Simulation summary

Crystal  Case  Theory  Remark  W 4f7/2 core-level binding energy relative to E_F (calibrated against one experimental peak) [eV]  W 4f7/2 core-level shift with respect to the substrate line [eV]
bare (110)-oriented tungsten surface  surface W atom (bonded to 10 W, and to N of the adsorbate; 0.1 Å above the adsorbate-free surface's top heavy atom) beside intact adsorbed NH3, θ = 0.88 nm⁻²  PBEsol ΔSCF on r²SCAN+rVV10 geometries  its lab check passed, but had no case like this  31.34  -0.05